First-principles data

MgScAl6 (P4/mmm) / PET-OMat-S (machine-learned potential) / shear modulus (Hill average): 43.14 GPa / Young's modulus (Hill average): 110.7 GPa / elastic constant C11: 138.1 GPa / elastic constant C12: 58.83 GPa / elastic constant C13: 59.52 GPa / elastic constant C33: 135.7 GPa
Al2Co4FeCr (R-3m, no. 166) / SevenNet-0 (machine-learned potential) / shear modulus (Hill average): 50.06 GPa / Young's modulus (Hill average): 137.6 GPa / elastic constant C11: 269.6 GPa / elastic constant C12: 161.7 GPa / elastic constant C13: 123.1 GPa / elastic constant C33: 293.5 GPa
ordered GeSe0.25Te0.75 (Cm, no. 8) / PET-MAD-S 1.6 (machine-learned potential) / shear modulus (Hill average): 22.60 GPa / Young's modulus (Hill average): 54.45 GPa / Poisson's ratio (Hill average): 0.205 / longitudinal speed of sound in a polycrystal: 3.243 km/s / transverse speed of sound in a polycrystal: 1.976 km/s / elastic Debye temperature: 216.7 K
anti-ReO3 copper(I) nitride / PET-OMat-S (machine-learned potential) / shear modulus (Hill average): 38.56 GPa / Young's modulus (Hill average): 104.7 GPa / elastic constant C11: 257.5 GPa / elastic constant C12: 55.17 GPa / elastic constant C44: 17.50 GPa / Poisson's ratio (Hill average): 0.358
Cu4Si2SeSTe4 (Cm) / PET-OMAD-S (machine-learned potential) / shear modulus (Hill average): 24.87 GPa / Young's modulus (Hill average): 66.10 GPa / Poisson's ratio (Hill average): 0.329 / longitudinal speed of sound in a polycrystal: 4.177 km/s / transverse speed of sound in a polycrystal: 2.110 km/s / elastic Debye temperature: 247.4 K
ordered MnAl2.5Ga0.5 (Pbam, no. 55) / PET-OMat-S (machine-learned potential) (remark: not the ground state) / shear modulus (Hill average): 50.17 GPa / Young's modulus (Hill average): 129.6 GPa / Poisson's ratio (Hill average): 0.292 / longitudinal speed of sound in a polycrystal: 6.160 km/s / transverse speed of sound in a polycrystal: 3.341 km/s / elastic Debye temperature: 454.9 K
Ni3RuCu3Mo (Amm2, no. 38) / SevenNet-0 (machine-learned potential) / shear modulus (Hill average): 54.08 GPa / Young's modulus (Hill average): 149.3 GPa / highest zone-centre vibration of the computed cell: 292.1 cm⁻¹ / energy relative to the Pmm2 order: -8.920 meV/atom / Poisson's ratio (Hill average): 0.381 / longitudinal speed of sound in a polycrystal: 5.427 km/s
lithium barium orthosilicate (I-42m, no. 121), in the Li2BaGeO4 lattice / rigid-ion Morse (force field) / shear modulus (Hill average): 27.77 GPa / Young's modulus (Hill average): 72.04 GPa / elastic constant C11: 91.97 GPa / elastic constant C12: 66.27 GPa / elastic constant C13: 27.97 GPa / elastic constant C33: 106.4 GPa